Computed values

rhombohedral LaAlO3 (space group R-3c), B on O's site
functional: hybrid DFT (HSE06)
shortest B–Al separation, defect charge -1: 2.03 Å
B off-site displacement, q = -1: 0.02 Å
shortest B–Al separation, defect charge -2: 2.01 Å
B off-site displacement, q = -2: 0.03 Å
shortest B–Al separation, defect charge -3: 1.98 Å
B off-site displacement, q = -3: 0.01 Å

short-circuited W(110)/Hf0.5Zr0.5O2(001)/W(110) capacitor with a polar Pca2_1 film, 8 cation planes thick, ordered alloy, bcc W strained to fit the film, abrupt single-domain model, polarization counted from cubic fluorite, with Sr in place of all the outermost cations and 1 O removed for each outermost cation at its top interface
functional: r²SCAN+rVV10
remark: not checked against measurements; such voltages were far off in lab checks, mostly with the wrong sign
built-in voltage Vbi (top minus bottom electron barrier, D = 0): -0.21 V